Simulation summary

| Compound | System | Method | Remark | log10 of the reverse-reaction rate per second with zero-point vibrational energy correction, 125 °C | log10 of the reverse-reaction rate per second with zero-point vibrational energy correction, 400 °C |
|---|---|---|---|---|---|
| a Si dangling bond (backed by two C and one N) near the interface of nitrided SiO2 on 4H-SiC(11-20) | 0.6 Å into the 4H-SiC from interface 1, total charge 0, reaction: Si-H → bare Si + H on a nearby anion | HSE06 + transition-state theory with a kT/h prefactor | one path at one site in one model; the products have a lower arrangement; this method missed its lab check | 5.5 | 8.8 |
| •Si≡O3 defect near the interface of SiO₂ on Si-strained Si₀.₇₅Ge₀.₂₅(001) | 3.6 Å into the amorphous SiO2 from interface 2, total charge 0, reaction: Si-F + H2O → Si-OH + HF | HSE06 + transition-state theory with a kT/h prefactor | one path at one site in one model; the products have a lower arrangement; not checked against measurements | 6.3 | 9.3 |
| Si_2O≡Si dangling bond near the Si(001)/SiO₂ interface | 1.2 Å into the Si from interface 1, total charge 0, reaction: Si• + H2O → Si-OH + H | RPBE + transition-state theory with a kT/h prefactor | one path at one site in one model; the released atom ends up bonded, not free; an end point may not be fully relaxed; more than one step, with one saddle converged; not checked against measurements | -0.8 | 5.1 |
| O vacancy near the interface of La-doped HfO2/SiO2 on Si(001) | 1.8 Å into the amorphous HfO2 from interface 2, the first interface of SiO2 with HfO2, total charge +1, reaction: H in the O vacancy → the vacancy + H on a nearby anion | HISS + transition-state theory with a kT/h prefactor | one path at one site in one model; the products have a lower arrangement; not checked against measurements | 4.6 | 8.3 |